Q: What does PBEsol ΔSCF on r2SCAN+rVV10 geometries give for a C atom (bonded to H and 2 C; one of 4 alike) of intact adsorbed benzotriazole on pristine NiAl(110) (at a coverage of 1.08/nm²) (remark: not checked against measurements)?
A: The core-level C 1s binding-energy shift (relative to C bonded to H and 2 C in gaseous benzotriazole, 1.38 and 1.40 Å from its heavy neighbours, after adding the adsorbate-free surface's work function) is -1.27 eV.

Task: estimate the LAK on r2SCAN geometries result for an O atom (neighbours Ga at 1.81 Å (which has 4 O), Zn at 1.91 Å (4 O), Zn at 1.96 Å (5 O); 5.08 Å from the defect) at interstitial H (charge 0; as H on metal; nearest metals Zn at 1.7 Å, Zn at 1.8 Å, Zn at 2.1 Å, Ga at 3.3 Å and Ga at 3.5 Å) in a-GaZnO (Ga:Zn = 2:1) (remark: a learned potential made the glass; this form is never the stable one in HSE06).
Answer: Fermi contact coupling A$_{iso}$ of ¹⁷O -25.2 MHz, smallest-magnitude principal component of the oxygen-17 hyperfine interaction -12.3 MHz, principal ¹⁷O hyperfine coupling constant of intermediate magnitude -12.6 MHz and principal ¹⁷O hyperfine coupling constant of largest magnitude -50.8 MHz

Q: What does r2SCAN+rVV10//rev-vdW-DF2 give for the reaction HCl* → Cl* + H* on Al-terminated RuAl(100) (remark: not checked against measurements)?
A: The reaction energy E$_{rxn}$, non-interacting separate adsorbates is -1.73 eV.

Q: What does r2SCAN+rVV10 give for HfCl$_4$ adsorbed on the clean m-ZrO$_2$($\bar{1}$11) surface (adsorbed as the whole molecule, 0.75 per square nanometre) (remark: partly dissociated, with a bond stretched by over 18%)?
A: The surface distortion energy is 2.42 eV, the adsorbate deformation energy is 2.98 eV, the interaction energy between the distorted adsorbate and distorted surface is -8.82 eV, the nonlocal vdW term of the adsorption energy is -0.67 eV, the adsorption ΔZPE is 0.02 eV and the top harmonic vibrational wavenumber of the adsorbate is 370 1/cm.

Task: estimate the HSE06-D3(BJ)//r2SCAN+rVV10 result for a neutral O atom on N's site in 2×2 Ga adatom structure of clean GaN(0001) (1.05 nm² simulation cell) (remark: r2SCAN+rVV10 missed its lab check; may include the trapping of the dopant's carrier; the polar slab has an unscreened field).
Answer: segregation energy from the 6th to the 2nd atomic layer, negative if favorable -1.75 eV and ΔE$_{seg}$ (L6 → L4), <0 favourable -0.31 eV

Q: What does r2SCAN+rVV10 on r2SCAN geometries give for an extra In atom in amorphous Al3O3N (charge +1, Fermi level at mid-gap, mean over cells' lowest sites) (remark: not checked against measurements; a learned potential made the glass)?
A: The solution energy with bulk indium as the reference state is 1.52 eV and the solution energy relative to a free indium atom is -1.13 eV.

Task: estimate the HSE06 ΔSCF result for an O atom (bonded to 2 Al at 1.74 to 1.75 Å with an angle of 107°; 3.7 Å from the defect's centre; 5.4 Å into the amorphous Al2O3 from the interface) at interstitial H (charge -1; 5.4 Å into the amorphous Al2O3 from the interface) in a stack of amorphous Al$_2$O$_3$/amorphous SiO$_2$ heterostructure (remark: atoms' shifts narrowly missed their lab check; one small model of the interface; includes a wider rearrangement of the stack; atoms move off their sites).
Answer: O 1s chemical shift relative to the same atom in the absence of the defect -0.25 eV

Task: estimate the ωB97M-V/SMD//B3LYP-D4 with no outer waters result for the aqueous conversion of [Cu(C2H3O2)2(H2O)3] (square pyramidal, doublet, ligand bound by 2 carboxyl O) to [Cu(C2H3O2)2(H2O)4] (octahedral, doublet, ligand bound by 2 carboxyl O) (balanced by liquid water; ligand, in any protonation state: acetate) (remark: not checked against measurements).
Answer: ΔG° at 25 °C 8.8 kJ/mol

Q: What does transition-state theory on rev-vdW-DF2//r2SCAN+rVV10 give for the reaction O-[C3H9Si]* + Hf(MeCp)2Me(OMe) → O-Hf(MeCp)2(OMe)* + [C3H9Si]Me (Hf(MeCp)2Me(OMe) = methoxo(methyl)bis(methylcyclopentadienyl)hafnium) at a full inhibitor layer of (dimethylamino)trimethylsilane (bound by SiMe3(NMe2) + H* → SiC3H9* + C2H7N; 2.8 per nm²) on amorphous SiO$_2$ with 4.1 OH per 100 Å² of surface (1.45 nm² supercell, gas pressure 10 Pa) (remark: not checked against measurements; from a constrained structure, not a true saddle; one patch of a glass that a learned potential made; the final products' energy is unknown; the slab has a lower form; with estimated vibrations)?
A: The log10 of the net turnover frequency in s⁻¹ at 150 °C, neglecting competing reactions is -43.0, the log10 of the net turnover frequency in s⁻¹ at 250 °C, neglecting competing reactions is -35.5 and the log10 of the net turnover frequency in s⁻¹ at 350 °C, neglecting competing reactions is -30.4.

Q: What does PBEsol with a finer k-mesh on r2SCAN+rVV10 geometries give for a shorted capacitor of wurtzite GaN (0001) between MoSi2(110) electrodes (8 cation planes thick, tetragonal MoSi2 strained to fit the film, single domain) (remark: the same calculation in r2SCAN+rVV10 missed its lab check; the electrode is strained by up to 5.8%; an electrode reconstructed; an interface reacted; includes any change in the interface's bonding)?
A: The change in electron barrier height on polarisation reversal (pointing away from the electrode minus towards it) is -0.56 eV.

Q: What does transition-state theory on rev-vdW-DF2//r2SCAN+rVV10 (no better than guessing on published processes) give for the initial uptake of HfI4 after the inhibitor pyridine (100 Pa; a layer with a one-molecule gap in each cell wherever it stays) on clean Cu(111) surface versus an a-SiO$_2$ surface with 4.1 OH groups per nm² (10 Pa precursor partial pressure) (remark: this method missed its lab check on sticking probabilities; first steps on ideal surfaces, not a film's selectivity; one patch of a glass that a learned potential made; the reference surface relaxed to a lower form; the slab has a lower form; this approach missed its lab check on selectivity; uptake on Cu(111) may be too low)?
A: The base-10 logarithm of the uptake rate on Cu(111) relative to SiO$_2$ at 150 °C is 0.0, the base-10 logarithm of the uptake rate on Cu(111) relative to SiO$_2$ at 250 °C is 0.0 and the base-10 logarithm of the uptake rate on Cu(111) relative to SiO$_2$ at 350 °C is -0.8.

Q: What does r²SCAN give for the (H$_\text{i}$ + H$_\text{i}$) complex in cuprite Cu$_2$O (charge 0, C1 symmetry, local vibrational mode: the 6th highest of 6 found about its light atoms, mostly of atoms other than the defect's H and H, in a phonon gap) (remark: its lab check passed, but had no case like this; the structure may be metastable in r2SCAN; the defect has a further local mode, which wasn't calculated)?
A: The ν$_{harm}$ is 392 1/cm, the harmonic frequency with both H atoms of the defect replaced by D is 377 1/cm and the harmonic wavenumber after ¹⁶O → ¹⁸O isotopic substitution of one oxygen atom 0.98 Å from the defect's hydrogen is 381 1/cm.